First-principles data

tetragonal Ba2HCl2F in P4/nmm, #129 by r2SCAN => electron density of states mass 0.73 m_e, effective density of conduction states at 300 K 1.6e+19 per cm³, distance to the next conduction band 0.46 eV, hole mass 7.4 m_e, hole density of states mass 12 m_e, effective density of valence states at 300 K 1.1e+21 per cm³
cubic EuGaF6 in Fm-3m, #225 by r2SCAN => electron density of states mass 6.4 m_e, effective density of conduction states at 300 K 4e+20 per cm³, distance to the conduction bottom of the other spin 3.75 eV, hole mass 17 m_e, hole density of states mass 15 m_e, effective density of valence states at 300 K 1.4e+21 per cm³
monoclinic BaP2TeO8 in C2/m, #12 by r2SCAN => electron density of states mass 3.3 m_e, effective density of conduction states at 300 K 1.5e+20 per cm³, distance to the next conduction band 0.94 eV, hole mass 2.9 m_e, hole density of states mass 7.5 m_e, effective density of valence states at 300 K 5.1e+20 per cm³
rhombohedral La2CoGeO6 in R-3, #148 by r2SCAN+U => electron density of states mass 12 m_e, effective density of conduction states at 300 K 1.1e+21 per cm³, distance to the next conduction band of its spin 0.75 eV, hole mass 3.3 m_e, hole density of states mass 5.2 m_e, effective density of valence states at 300 K 3e+20 per cm³